DFT results

| Formula | Symmetry | Theory | Unscreened free-carrier plasma energy ħω_p [eV] | Minimum principal-axis bare plasma energy ħω_p,min [eV] | Lowest bulk plasmon energy [eV] | α<sub>s</sub> (opaque sample) [%] | T<sub>vis</sub> of a 10 nm film [%] | Hyperbolic bandwidth [eV] |
|---|---|---|---|---|---|---|---|---|
| PdPtB | Pmn2<sub>1</sub> | r2SCAN | 5.64 | 4.39 | 21.76 | 47 | 25 | 0.07 |